Relaxed structures from a DFT study of C2H5 adsorbed on Ru(0001) precovered with 2.9 PF3 per nm²

They can include metastable forms and reference structures, such as a clean host or a free molecule. Learned potentials proposed many of the starting structures, and made any amorphous part.

A slab (C2F9H5P3Ru64), relaxed in rev-vdW-DF2 with the first 32 atoms held:
83
Lattice="10.8425 0 0 -5.4212 9.3898 0 0 0 22.5" pbc="T T F"
Ru 0 1.565 6
Ru 2.711 1.565 6
Ru 5.421 1.565 6
Ru 8.132 1.565 6
Ru -1.355 3.912 6
Ru 1.355 3.912 6
Ru 4.066 3.912 6
Ru 6.777 3.912 6
Ru -2.711 6.26 6
Ru 0 6.26 6
Ru 2.711 6.26 6
Ru 5.421 6.26 6
Ru -4.066 8.607 6
Ru -1.355 8.607 6
Ru 1.355 8.607 6
Ru 4.066 8.607 6
Ru 1.355 0.783 8.138
Ru 4.066 0.783 8.138
Ru 6.777 0.783 8.138
Ru 9.487 0.783 8.138
Ru 0 3.13 8.138
Ru 2.711 3.13 8.138
Ru 5.421 3.13 8.138
Ru 8.132 3.13 8.138
Ru -1.355 5.477 8.138
Ru 1.355 5.477 8.138
Ru 4.066 5.477 8.138
Ru 6.777 5.477 8.138
Ru -2.711 7.825 8.138
Ru 0 7.825 8.138
Ru 2.711 7.825 8.138
Ru 5.421 7.825 8.138
Ru 0.013 1.558 10.258
Ru 2.713 1.555 10.274
Ru 5.433 1.569 10.264
Ru 8.138 1.554 10.262
Ru -1.347 3.909 10.263
Ru 1.348 3.908 10.258
Ru 4.074 3.913 10.266
Ru 6.773 3.912 10.269
Ru -2.716 6.247 10.258
Ru 0.009 6.265 10.281
Ru 2.722 6.258 10.258
Ru 5.43 6.252 10.268
Ru -4.062 8.61 10.277
Ru -1.339 8.597 10.269
Ru 1.363 8.604 10.259
Ru 4.065 8.609 10.264
Ru 1.334 0.792 12.328
Ru 4.083 0.796 12.333
Ru 6.784 0.766 12.316
Ru 9.492 0.787 12.321
Ru -0.004 3.121 12.321
Ru 5.422 3.152 12.322
Ru -1.345 5.447 12.306
Ru 1.356 5.495 12.323
Ru 4.069 5.475 12.326
Ru 6.757 5.465 12.325
Ru -2.675 7.824 12.344
Ru 2.674 7.815 12.326
Ru 2.694 3.142 12.442
Ru 8.126 3.122 12.442
Ru -0.045 7.813 12.387
Ru 5.401 7.827 12.443
H -2.317 7.67 14.249
C -1.177 7.874 14.234
H 4.214 0.708 14.451
P 2.595 3.248 14.635
P 8.115 3.155 14.639
P 5.227 7.844 14.637
H -0.823 6.991 14.796
C -0.955 9.16 15.022
H 0.095 9.274 15.323
F 1.875 4.459 15.367
F 7.744 4.494 15.413
F 4.816 6.525 15.418
F 4.203 8.816 15.364
F 1.886 2.087 15.456
F 7.151 2.195 15.457
F -1.406 2.834 15.455
F 3.933 3.282 15.49
F -4.359 8.207 15.543
H -1.602 9.215 15.916

A slab (C2F9H5P3Ru64), relaxed in rev-vdW-DF2 with the first 32 atoms held:
83
Lattice="10.8425 0 0 -5.4212 9.3898 0 0 0 22.5" pbc="T T F"
Ru 0 1.565 6
Ru 2.711 1.565 6
Ru 5.421 1.565 6
Ru 8.132 1.565 6
Ru -1.355 3.912 6
Ru 1.355 3.912 6
Ru 4.066 3.912 6
Ru 6.777 3.912 6
Ru -2.711 6.26 6
Ru 0 6.26 6
Ru 2.711 6.26 6
Ru 5.421 6.26 6
Ru -4.066 8.607 6
Ru -1.355 8.607 6
Ru 1.355 8.607 6
Ru 4.066 8.607 6
Ru 1.355 0.783 8.138
Ru 4.066 0.783 8.138
Ru 6.777 0.783 8.138
Ru 9.487 0.783 8.138
Ru 0 3.13 8.138
Ru 2.711 3.13 8.138
Ru 5.421 3.13 8.138
Ru 8.132 3.13 8.138
Ru -1.355 5.477 8.138
Ru 1.355 5.477 8.138
Ru 4.066 5.477 8.138
Ru 6.777 5.477 8.138
Ru -2.711 7.825 8.138
Ru 0 7.825 8.138
Ru 2.711 7.825 8.138
Ru 5.421 7.825 8.138
Ru -0.001 1.556 10.278
Ru 2.71 1.57 10.268
Ru 5.44 1.568 10.253
Ru 8.138 1.559 10.255
Ru -1.345 3.904 10.263
Ru 1.359 3.911 10.263
Ru 4.068 3.912 10.264
Ru 6.788 3.9 10.281
Ru -2.712 6.273 10.27
Ru 0.01 6.268 10.274
Ru 2.73 6.262 10.253
Ru 5.42 6.258 10.274
Ru -4.042 8.61 10.252
Ru -1.348 8.596 10.269
Ru 1.353 8.602 10.273
Ru 4.065 8.606 10.266
Ru 1.348 0.805 12.324
Ru 6.796 0.781 12.32
Ru 9.471 0.815 12.322
Ru 0.021 3.09 12.327
Ru 2.712 3.135 12.319
Ru 5.403 3.13 12.319
Ru 6.767 5.447 12.335
Ru -1.369 5.48 12.332
Ru 4.069 5.452 12.325
Ru 0.014 7.845 12.327
Ru -2.694 7.851 12.322
Ru 2.707 7.85 12.326
Ru 4.07 0.786 12.447
Ru 8.152 3.2 12.38
Ru 1.379 5.488 12.448
Ru 5.422 7.848 12.44
C 8.13 4.55 14.083
H -1.856 5.308 14.243
H 7.202 5.22 14.25
P 4.07 0.814 14.644
P 1.481 5.474 14.645
P 5.462 7.874 14.634
H 9.081 3.023 15.327
C 8.172 3.641 15.327
F 2.745 1.162 15.441
F 5.026 1.805 15.438
H 7.3 2.975 15.352
F 2.574 4.607 15.397
F 1.713 6.823 15.444
F -3.988 7.767 15.4
F 0.241 4.968 15.506
F 4.73 6.734 15.461
F -0.974 8.895 15.458
F 4.89 9.103 15.454
H 8.171 4.252 16.246

A slab (C2F9H5P3Ru64), relaxed in rev-vdW-DF2 with the first 32 atoms held:
83
Lattice="10.8425 0 0 -5.4212 9.3898 0 0 0 22.5" pbc="T T F"
Ru 0 1.565 6
Ru 2.711 1.565 6
Ru 5.421 1.565 6
Ru 8.132 1.565 6
Ru -1.355 3.912 6
Ru 1.355 3.912 6
Ru 4.066 3.912 6
Ru 6.777 3.912 6
Ru -2.711 6.26 6
Ru 0 6.26 6
Ru 2.711 6.26 6
Ru 5.421 6.26 6
Ru -4.066 8.607 6
Ru -1.355 8.607 6
Ru 1.355 8.607 6
Ru 4.066 8.607 6
Ru 1.355 0.783 8.138
Ru 4.066 0.783 8.138
Ru 6.777 0.783 8.138
Ru 9.487 0.783 8.138
Ru 0 3.13 8.138
Ru 2.711 3.13 8.138
Ru 5.421 3.13 8.138
Ru 8.132 3.13 8.138
Ru -1.355 5.477 8.138
Ru 1.355 5.477 8.138
Ru 4.066 5.477 8.138
Ru 6.777 5.477 8.138
Ru -2.711 7.825 8.138
Ru 0 7.825 8.138
Ru 2.711 7.825 8.138
Ru 5.421 7.825 8.138
Ru -1.349 3.902 10.248
Ru 0.007 1.576 10.276
Ru 2.726 1.551 10.277
Ru 5.419 1.567 10.26
Ru 8.147 1.569 10.257
Ru 1.347 3.918 10.267
Ru 4.082 3.903 10.28
Ru 6.777 3.904 10.26
Ru -2.712 6.26 10.26
Ru 0.016 6.251 10.269
Ru 2.713 6.254 10.267
Ru 5.439 6.259 10.261
Ru -4.054 8.597 10.284
Ru -1.345 8.602 10.264
Ru 1.364 8.595 10.263
Ru 4.07 8.595 10.259
Ru 4.076 0.751 12.323
Ru 9.472 0.752 12.308
Ru 2.73 3.126 12.333
Ru 5.46 3.134 12.328
Ru 8.125 3.127 12.316
Ru 1.361 5.499 12.324
Ru 6.785 5.464 12.321
Ru -2.697 7.832 12.328
Ru 0.004 7.816 12.325
Ru 2.713 7.818 12.322
Ru 5.429 7.835 12.319
Ru 1.336 0.789 12.351
Ru 6.776 0.781 12.439
Ru 0.054 3.069 12.394
Ru -1.356 5.471 12.425
Ru 4.089 5.497 12.439
C 0.812 2.129 14.225
H 1.062 0.995 14.262
H 2.893 2.989 14.353
P 6.789 0.734 14.636
P -1.431 5.441 14.62
P 4.237 5.75 14.619
H -0.122 2.128 14.816
C 1.936 2.854 14.95
H 1.63 3.85 15.292
F 5.186 6.854 15.259
F 8.126 1.052 15.435
F -1.963 4.159 15.396
F -2.301 6.507 15.41
F 1.001 8.791 15.414
F 5.843 1.699 15.467
F 4.723 4.544 15.532
F -0.102 5.625 15.473
F 2.947 6.113 15.472
H 2.312 2.274 15.812

A slab (C2F9H5P3Ru64), relaxed in rev-vdW-DF2 with the first 32 atoms held:
83
Lattice="10.8425 0 0 -5.4212 9.3898 0 0 0 22.5" pbc="T T F"
Ru 0 1.565 6
Ru 2.711 1.565 6
Ru 5.421 1.565 6
Ru 8.132 1.565 6
Ru -1.355 3.912 6
Ru 1.355 3.912 6
Ru 4.066 3.912 6
Ru 6.777 3.912 6
Ru -2.711 6.26 6
Ru 0 6.26 6
Ru 2.711 6.26 6
Ru 5.421 6.26 6
Ru -4.066 8.607 6
Ru -1.355 8.607 6
Ru 1.355 8.607 6
Ru 4.066 8.607 6
Ru 1.355 0.783 8.138
Ru 4.066 0.783 8.138
Ru 6.777 0.783 8.138
Ru 9.487 0.783 8.138
Ru 0 3.13 8.138
Ru 2.711 3.13 8.138
Ru 5.421 3.13 8.138
Ru 8.132 3.13 8.138
Ru -1.355 5.477 8.138
Ru 1.355 5.477 8.138
Ru 4.066 5.477 8.138
Ru 6.777 5.477 8.138
Ru -2.711 7.825 8.138
Ru 0 7.825 8.138
Ru 2.711 7.825 8.138
Ru 5.421 7.825 8.138
Ru -4.058 8.606 10.244
Ru 2.719 1.549 10.265
Ru 0.015 1.562 10.272
Ru 5.417 1.564 10.252
Ru 8.145 1.563 10.263
Ru -1.344 3.901 10.29
Ru 1.352 3.918 10.252
Ru 4.082 3.912 10.266
Ru 6.789 3.901 10.274
Ru -2.719 6.272 10.27
Ru 0.018 6.253 10.274
Ru 2.721 6.256 10.268
Ru 5.435 6.253 10.262
Ru -1.356 8.604 10.278
Ru 1.374 8.602 10.277
Ru 4.057 8.609 10.252
Ru 1.366 0.78 12.319
Ru 4.062 0.807 12.318
Ru 9.51 0.802 12.32
Ru 0.003 3.095 12.325
Ru 8.135 3.131 12.321
Ru 5.438 3.151 12.322
Ru 6.766 5.442 12.32
Ru -1.361 5.455 12.337
Ru 1.389 5.487 12.32
Ru 4.071 5.481 12.323
Ru -0.014 7.814 12.342
Ru 2.717 7.795 12.332
Ru 2.709 3.132 12.442
Ru -2.631 7.813 12.391
Ru 5.418 7.827 12.428
Ru 6.792 0.796 12.451
C -1.454 7.485 14.209
H -1.217 5.212 14.307
H -0.357 7.836 14.273
P 6.927 1.014 14.634
P 2.665 3.145 14.638
P 5.412 7.822 14.622
H -1.94 8.275 14.813
C -1.524 6.132 14.909
F 8.31 1.366 15.332
H -2.533 5.918 15.281
F 6.062 2.109 15.393
F 1.323 3.499 15.415
F 5.972 6.567 15.426
F 4.05 7.946 15.425
F -4.629 8.925 15.438
F 3.002 1.823 15.451
F 3.612 4.119 15.456
F 1.128 9.19 15.59
H -0.802 6.076 15.742

A slab (C2F9H5P3Ru64), relaxed in rev-vdW-DF2 with the first 32 atoms held:
83
Lattice="10.8425 0 0 -5.4212 9.3898 0 0 0 22.5" pbc="T T F"
Ru 0 1.565 6
Ru 2.711 1.565 6
Ru 5.421 1.565 6
Ru 8.132 1.565 6
Ru -1.355 3.912 6
Ru 1.355 3.912 6
Ru 4.066 3.912 6
Ru 6.777 3.912 6
Ru -2.711 6.26 6
Ru 0 6.26 6
Ru 2.711 6.26 6
Ru 5.421 6.26 6
Ru -4.066 8.607 6
Ru -1.355 8.607 6
Ru 1.355 8.607 6
Ru 4.066 8.607 6
Ru 1.355 0.783 8.138
Ru 4.066 0.783 8.138
Ru 6.777 0.783 8.138
Ru 9.487 0.783 8.138
Ru 0 3.13 8.138
Ru 2.711 3.13 8.138
Ru 5.421 3.13 8.138
Ru 8.132 3.13 8.138
Ru -1.355 5.477 8.138
Ru 1.355 5.477 8.138
Ru 4.066 5.477 8.138
Ru 6.777 5.477 8.138
Ru -2.711 7.825 8.138
Ru 0 7.825 8.138
Ru 2.711 7.825 8.138
Ru 5.421 7.825 8.138
Ru 6.798 3.917 10.25
Ru 0.006 1.564 10.256
Ru 2.736 1.563 10.252
Ru 5.427 1.556 10.269
Ru 8.133 1.566 10.286
Ru -1.35 3.901 10.271
Ru 1.355 3.901 10.268
Ru 4.063 3.908 10.264
Ru 5.428 6.246 10.279
Ru -2.713 6.26 10.271
Ru 0.013 6.257 10.268
Ru 2.717 6.258 10.279
Ru -4.057 8.598 10.264
Ru -1.36 8.598 10.273
Ru 1.377 8.596 10.253
Ru 4.078 8.603 10.258
Ru 4.053 0.768 12.317
Ru 6.803 0.764 12.343
Ru 9.501 0.799 12.315
Ru 0.002 3.121 12.32
Ru 2.706 3.147 12.322
Ru 8.146 3.119 12.324
Ru 1.374 5.434 12.322
Ru 4.056 5.503 12.322
Ru 6.767 5.492 12.331
Ru -2.722 7.816 12.322
Ru 0.023 7.834 12.342
Ru 5.413 7.798 12.323
Ru 1.369 0.783 12.444
Ru 5.419 3.14 12.437
Ru -1.357 5.462 12.444
Ru 2.702 7.834 12.398
C 1.507 8.521 14.069
H 6.79 0.275 14.225
H 0.422 8.136 14.223
P 1.336 0.794 14.64
P 5.35 3.095 14.631
P -1.392 5.35 14.64
C 2.242 8.074 15.348
F -0.015 0.5 15.426
F 4.774 1.807 15.373
F 1.728 2.105 15.441
F -1.219 3.955 15.376
F -2.665 5.841 15.447
H 2.338 6.98 15.378
H 3.248 8.512 15.389
F 6.686 3.192 15.481
F 4.524 4.17 15.451
F -0.316 6.136 15.509
F -3.176 9.176 15.46
H 1.684 8.396 16.244
